A Cd-for-Al substitution (CdAl) (site 1 of 2) in rhombohedral ordered In$_{0.5}$Ga$_{0.5}$AlO$_{3}$ [R3] (1 in 8) was studied in PBE+D3, where its calculated width of the largest electronic gap close to E$_{F}$ equals 2.307 eV and its calculated gap between the highest occupied and lowest unoccupied levels equals 0.000 eV.
TaTiAl8 [P2/m] was studied in EAM (force field) (remark: doubtful: it relaxed to a cell whose proportions differ from the given one's by over 8%), where its volume per atom equals 16.9 Å3/atom.